We ran r2SCAN on a vacant O site with 2 N occupying 2 adjacent O sites, near the amorphous HfO2/amorphous In3GaZn2O8 interface (0.5 Å from interface 1 on the amorphous In3GaZn2O8 side) (remark: one site in one model; the glass itself may hold the carrier; involves a charge at which two N have bonded as N2 or its anion; the defect moves or rebonds away from this site; the same calculation in HSE06 missed its lab check) and found that its +6/+5 trap level above the valence band edge of amorphous In3GaZn2O8 is 0.84 eV.

We ran HSE06 on C substituting for O near the a-Al2O3/a-In3GaZn2O8 interface (0.3 Å from interface 1 on the amorphous Al2O3 side) (remark: one site in one model; a metastable level; this method missed its lab check) and found that its -1/-2 trap level above the valence band edge of amorphous In3GaZn2O8 is 1.80 eV.